Dy₃Au₈In₅ [Pm3̄m] by DFT (PBE) → E_form -0.56 eV/atom